First-principles data

At the r2SCAN+rVV10 level, two-layer Cd(OH)₂ (remark: this method failed a lab check: normal stiffness) shows a normal stiffness of 135 GPa/nm.
According to r2SCAN+rVV10 with HSE06 band edges, Pm-3m FeRh(110) on F-43m NbFeSb(110) (remark: this method failed a lab check: a barrier's change between two metals on one substrate) has an electron barrier of 0.375 eV and a hole barrier of 0.881 eV.
At the r2SCAN meta-GGA level, a-SiO₂/a-HfO₂ (oxide layer: 50% In + 50% Sn) (remark: a learned potential made the glass) shows a threshold shift of -0.106 V, an added thickness of 2.53 Å and an energy per cation from its crystalline oxide of 0.599 eV.
At the HSE06 + SOC level, the interface of GaAs with AlSb₀.₁₈₇₅As₀.₈₁₂₅ on GaAs(001) shows an electron barrier from the first layer into the second of 0.0484 eV, a hole barrier from the first layer into the second of 0.182 eV, a calculated first layer's gap of 1.30 eV and a calculated second layer's gap of 1.54 eV.
At the r2SCAN+rVV10 with HSE06 band edges level, Pnma GaO2H(100) on Pnnm InS(010) shows a valence offset (film less substrate) of -3.00 eV and a conduction offset (film less substrate) of 0.637 eV.
At the HSE06 + SOC level, the interface of CdS₀.₅₆₂₅Se₀.₃₇₅Te₀.₀₆₂₅ with Hg₀.₁₂₅Cd₀.₀₆₂₅Mg₀.₈₁₂₅S₀.₇₅Te₀.₂₅ on Cd₀.₈₁₂₅Mg₀.₁₈₇₅S(001) shows an electron barrier from the first layer into the second of 0.751 eV, a hole barrier from the first layer into the second of -0.0525 eV, a calculated first layer's gap of 1.56 eV and a calculated second layer's gap of 2.25 eV.
At the r2SCAN+rVV10 level, orthorhombic Ca₃SiO(110) on rhombohedral YOF(0001) shows a work of separation of 0.605 J/m², a shortest distance across of 2.28 Å and an interface dipole of 0.641 eV.
According to r2SCAN meta-GGA, monoclinic NbTi₅C₃ [C2/m, No. 12] has a formation energy of -0.7 eV per atom.
According to r2SCAN+rVV10, F-43m GaP(110) on P-3m1 Mg3Nb6O11(11-20) has a work of separation of 0.943 J/m², a shortest distance across of 1.95 Å and an interface dipole of 1.17 eV.
At the r2SCAN+rVV10 level, Pb(001) deposited on rock salt-type TaN(110) shows a spacing of 2.41 Å.
According to r2SCAN+rVV10, V(110) on HfO2(−111) (baddeleyite structure) (remark: this method failed a lab check: a work of adhesion's change between two substrates) has a work of separation of 2.53 J/m², a work of adhesion (at most twice the metal's surface energy) of 2.53 J/m² and a contact angle of 97.8 degrees.
At the r2SCAN+rVV10 with HSE06 band edges level, rhombohedral CsICl₂(011̄2) covered by tetragonal ZnGeAs₂(101) shows a valence offset (film less substrate) of 0.989 eV and a conduction offset (film less substrate) of -1.20 eV.
According to r2SCAN+rVV10 with HSE06 band edges, rhombohedral MoS₂(0001) contacted by cubic ScAs(100) (remark: this method failed a lab check: a barrier's change between two metals on one substrate) has an electron barrier of 0.309 eV and a hole barrier of 1.10 eV.
According to r2SCAN+rVV10, face-centered cubic Ag(100) on hexagonal MoN(101̄0) has a work of separation of 2.05 J/m², a shortest distance across of 2.16 Å and a contact potential of -0.114 eV.
At the r2SCAN+rVV10 level, Ruddlesden-Popper Ba₂ZrS₄(001) on hexagonal AlN(101̄0) shows a work of separation of 1.58 J/m², a shortest distance across of 2.36 Å and an interface dipole of -1.62 eV.
At the r2SCAN+rVV10 with HSE06 band edges level, orthorhombic MoO₃(100) covered by cubic CdSe(100) shows a valence offset (film less substrate) of 2.79 eV and a conduction offset (film less substrate) of 0.981 eV.
According to r2SCAN+rVV10, zircon-type TbPO₄(100) on cubic Ge(111) has a work of separation of 0.682 J/m², a shortest distance across of 2.02 Å and an interface dipole of -0.197 eV.
According to r2SCAN+rVV10, R-3 CaMgC2O6(10-11) on R-3c Cr2O3(01-12) has a work of separation of 1.14 J/m², a shortest distance across of 2.06 Å and an interface dipole of -1.01 eV.
At the r2SCAN+rVV10 with HSE06 band edges level, P63/m PrBr3(10-11) on Fd-3m Ge(100) (remark: 4f levels left out) shows a valence offset (film less substrate) of -2.91 eV and a conduction offset (film less substrate) of 0.731 eV.
According to r2SCAN+rVV10, I41/amd Sn(110) on P4/mmm TiAl(110) has a work of separation of 2.03 J/m², a shortest distance across of 2.78 Å and a contact potential of 0.362 eV.
At the r2SCAN meta-GGA level, cubic perovskite PaBaO₃ shows a volume of 18 Å³ per atom.
According to r2SCAN+rVV10 with HSE06 band edges, monoclinic AlGa₃N₄(010) [wurtzite (11-20)] covered by M'-GdTaO₄(001) (remark: 4f levels left out) has a valence offset (film less substrate) of -1.18 eV and a conduction offset (film less substrate) of 0.690 eV.
According to r2SCAN+rVV10 with HSE06 band edges, trigonal CaI₂(0001) covered by cubic PbTiO₃(110) has a valence offset (film less substrate) of 0.606 eV and a conduction offset (film less substrate) of -0.966 eV.
According to r2SCAN+rVV10, NaTl-type LiGa(111) on orthorhombic SiS₂(100) has a shortest distance across of 2.45 Å and an interface dipole of -0.445 eV.